Calculated properties

Calculations on a single adatom of Ru at a step of type A (square microfacet) on Ru(0001), its edge row having Mn in every third site with RPBE (remark: the added element's arrangement is assumed) yield an E(step foot) − E(terrace) of -0.952 eV. Calculations on cation-codoped polar orthorhombic ZrO2 containing La (9.38% of cation sites) and V (9.38% of cation sites) (0 GPa, one Zr26La3V3O64 quasirandom supercell, spatially uniform +P to −P switching, cross-plane oxygen motion through Pbcm) with r²SCAN (remark: the same calculation in r2SCAN+rVV10 missed its lab check; the polar phase is strongly distorted; real films switch at far lower fields) yield a homogeneous-switching coercive field from the path's steepest slope, forward of 21.5 MV/cm and an intrinsic coercive field from the maximum slope of the switching path, backward of 14.9 MV/cm. Calculations on a gain peak (mostly the umbrella of CH3 bonded to C) in the infrared difference spectrum (after less before, reacting groups only, field normal to the surface, 20 cm-1 line width) of the step AlMe2(OiPr) → AlMe(OiPr)* + Me* on clean Mo(110) (1.1 nm² surface cell) with r²SCAN+rVV10 (remark: not checked against measurements; the product may have lower forms) yield an IR intensity gain per cell, expressed as a single line of equal peak height of 7.6 km/mol. With B3LYP-D4/C-PCM, we obtain for the seventh transition state in the aqueous oxidation of the Si-Sn bond of SiF3-SnH3 (a cluster model of SiGeSn) by HO2⁻ (3 further explicit waters, etchant at 1 mol/L, multistep oxidation; at this point: Sn-O forms, Si-Sn breaks, O-O breaks and 3 H transfers) a Si–Sn(leaving group) distance of 2.729 Å and a magnitude of the imaginary vibrational frequency of 408 cm-1. Calculations on an O atom (bonded to 3 In and 1 Ga; 3.92 Å from the defect) at interstitial H (charge -1; as a hydroxyl; nearest metals Ga at 2.4 Å, In at 2.6 Å, In at 2.7 Å, In at 2.7 Å and In at 3.2 Å) in amorphous In-Ga-Zn oxide (In:Ga:Zn = 10:1:1) with LAK on r²SCAN geometries (remark: such values missed their lab check; a learned potential made the glass; metals trap two of the electrons, and in HSE06 such forms are almost never as stable as charge +1; includes a lasting rearrangement of the glass) yield a ¹⁷O quadrupole coupling C_Q (eQV_zz/h) of -2.62 MHz. Calculations on chlorine trapped by the nitrogen vacancy in TiAlN2 (titanium aluminum nitride) [I4_1/amd, no. 141] (Cl environment Al_3Ti_3N_2) with r²SCAN yield a Cl LVM energy (lowest of 3 modes, fixed host) of 37 meV, a second-lowest of the three local vibrational mode energies of Cl (host atoms fixed) of 44 meV and a vibrational quantum hν of Cl in a rigid host (stiffest of three modes) of 52 meV. With r²SCAN+rVV10 with HSE06 band edges, we obtain for a copper-for-germanium substitution (CuGe) in cristobalite-like GeSe2 [I-42d, no. 122] (remark: less sure for a partly filled d or f shell; a charge may not be stable; an unsure finite-size correction; this method missed its lab check) a charge-state transition level (2−/3−) referenced to the VBM of 2.21 eV and a charge-state transition level (2−/3−) under the CBM of 0.16 eV. Calculations on Cl on O's site (2.4 Å into the amorphous HfO2 from the electrode's outer plane; nearest its centre are Cl at 0.0 Å, Hf at 2.4 Å and Hf at 2.5 Å) in a stack of amorphous HfO2 and amorphous SiO2 between TiN(001) electrodes with 1.7 more O per nm² with PBEsol on r²SCAN geometries (remark: atoms' shifts narrowly missed their lab check; one small model of the interface; the stack has a lower, rebuilt form; includes a wider rearrangement of the stack) yield an initial-state contribution to the defect-induced Hf 4f binding-energy shift of an atom 2.4 Å from the defect's center of 0.10 eV, an initial-state contribution to the defect-induced Hf 4f binding-energy shift of an atom 2.5 Å from the defect's center of 0.23 eV, an initial-state contribution to the defect-induced O 1s binding-energy shift of an atom 2.6 Å from the defect's center of -0.15 eV, an initial-state contribution to the defect-induced Ti 2p binding-energy shift of an atom 2.7 Å from the defect's center of -0.29 eV, an initial-state contribution to the defect-induced O 1s binding-energy shift of an atom 2.7 Å from the defect's center of 0.12 eV and an initial-state contribution to the defect-induced N 1s binding-energy shift of an atom 2.9 Å from the defect's center of 0.05 eV. Calculations on the carbon–vacancy complex (CAl–VO) in corundum (Al2O3) (N↑ − N↓ equivalent to 2 μB at q = -1 and 1 μB at q = -2) with HISS (remark: the same atoms are lower as another defect; it has rearranged away from the named sites; such values missed their lab check) yield an energy released on relaxing charge state -1 from the equilibrium geometry of charge state -2 to its own of 1.89 eV, a SHR in charge state -1, from the geometry of charge state -2 of 24, an effective harmonic phonon energy of the q = -1 potential energy curve in the -1/-2 configuration coordinate diagram of 74 meV, an energy released on relaxing charge state -2 from the equilibrium geometry of charge state -1 to its own of 1.91 eV, a SHR in charge state -2, from the geometry of charge state -1 of 25 and an effective harmonic phonon energy of the q = -2 potential energy curve in the -1/-2 configuration coordinate diagram of 72 meV. With transition-state theory with Eckart tunneling on CCSD(T)//ωB97X-D3(BJ), we obtain for vapor-phase SiCl2 insertion into a bond of Nb(CH3)3Cl2 producing Nb(SiCl2CH3)(CH3)2Cl2 (remark: the same calculation in ωB97M-V missed its lab check on rates; a lower saddle may exist; may be far slower at low pressure; its basis overbinds saddles with such heavy atoms, so the barrier is probably too low) a base-10 logarithm of the limiting high-pressure rate constant k∞ in cm³ molecule⁻¹ s⁻¹ at 100 °C of -17.0, a base-10 logarithm of the limiting high-pressure rate constant k∞ in cm³ molecule⁻¹ s⁻¹ at 200 °C of -16.5, a base-10 logarithm of the limiting high-pressure rate constant k∞ in cm³ molecule⁻¹ s⁻¹ at 300 °C of -16.2 and a base-10 logarithm of the limiting high-pressure rate constant k∞ in cm³ molecule⁻¹ s⁻¹ at 400 °C of -15.9. With r²SCAN+rVV10, we obtain for a C atom (bonded to H, 2 C and Ir; one of 5 alike) of intact adsorbed (1,3-cyclohexadiene)(methylcyclopentadienyl)iridium on clean Cu(111) (0.67 nm⁻² coverage) (remark: partly dissociated, with a bond stretched by over 18%) a d_C-H of 1.09 Å, a min. C-C bond distance of 1.44 Å, a C-C bond length (max) of 1.51 Å, a d_C-Ir of 2.16 Å and a height above the topmost non-hydrogen atom of the adsorbate-free surface of 3.6 Å. With r²SCAN, we obtain for an O atom (neighbours Ga at 1.85 Å (which has 4 O), Ga at 1.88 Å (4 O), Ga at 1.93 Å (4 O); 2.43 Å from the defect) at an O vacancy (charge +2; the missing O was bonded to 3 Ga; nearest metals Ga at 2.0 Å, Ga at 2.1 Å, Ga at 2.7 Å, Ga at 2.7 Å and Zn at 3.2 Å) in amorphous Ga-Zn oxide (Ga:Zn = 5:1) (remark: such values missed their lab check; a learned potential made the glass) a ¹⁷O quadrupole coupling C_Q (eQV_zz/h) of 6.99 MHz and an EFG tensor asymmetry of 0.44. Calculations on a freestanding (111)-oriented HfO2 thin film 10 cation layers thick, cut from the ferroelectric orthorhombic Pca2_1 phase (polarization along c, 1 F⁻ adsorbed on the positive surface and 1 O replaced by F on the negative surface per 45 Å² cell) with r²SCAN+rVV10 (remark: not checked against measurements; the k-mesh can miss a band edge) yield an ionization energy I at the face with positive polarization charge of 7.61 eV, an ionization potential (IP) of the negative polar face of 6.62 eV, an EA of the positively polarized surface of 3.27 eV, an EA of the negatively polarized surface of 2.28 eV and a calculated bandgap energy (counting any surface states) of 4.3 eV. Calculations on the tin–vacancy complex (SnGe–VSi) in zincblende SiGe (an ordered alloy, charge +1, spin 1/2, about Cs symmetry, nucleus: Sn with 3 Si at 2.68 to 2.71 Å, part of the defect, 3.21 Å from the atom with the most spin) with HSE06 (remark: sensitive to the k-mesh; rough, as it's sensitive to the k-mesh; the isotropic part lacks core polarization) yield a smallest-magnitude principal value of the ¹¹⁹Sn hyperfine tensor of 196 MHz, an intermediate-magnitude principal component of the tin-119 hyperfine interaction of 204 MHz and a largest-magnitude principal value of the ¹¹⁹Sn hyperfine tensor of 240 MHz. Calculations on the gallium–nitrogen complex (Ga_Al–N_i) in AlN (aluminum nitride) (charge +1, spin 1, about Cs symmetry, nucleus: Al with 4 N at 1.86 to 1.90 Å, 5.28 Å from the atom with the most spin, mean of 2 alike) with r²SCAN on HSE06 geometries (remark: the isotropic part lacks core polarization) yield a ²⁷Al isotropic hyperfine coupling constant of 5.38 MHz and a ²⁷Al dipolar hyperfine coupling b (A∥ = a_iso + 2b) of 0.52 MHz. Calculations on an O atom (bonded to 4 In; 3.37 Å from the defect) at interstitial H (charge -1; as a hydroxyl; nearest metals In at 2.6 Å, Zn at 2.6 Å, In at 2.6 Å, In at 2.9 Å and Zn at 2.9 Å) in amorphous In-Zn mixed oxide with a molar In-to-Zn ratio of 1:1 with r²SCAN (remark: not checked against measurements; a learned potential made the glass; metals trap two of the electrons, and in HSE06 such forms are almost never as stable as charge +1; includes a lasting rearrangement of the glass; without the cell's charged background, about 0.2 eV higher per unit of positive charge; with the core hole its sign may differ) yield an O 1s binding energy shift in the initial-state approximation, relative to the O mean in the pristine film of -0.18 eV and a defect-induced initial-state shift in the O 1s binding energy of the same atom of -0.06 eV.